Calculated properties

HISS predicts that interstitial H near the interface of amorphous Al2O3 on β-Ga2O3(-201) (1.1 Å into the amorphous Al2O3 from interface 2, bonded to 1 O at charge +1, bonded to 1 Ga at charge -1) (remark: one site in one model; shallow levels aren't counted) has a stable charge with the Fermi level at the VBM of β-Ga2O3 of 1 e and a stable charge with the Fermi level at the CBM of β-Ga2O3 of -1 e.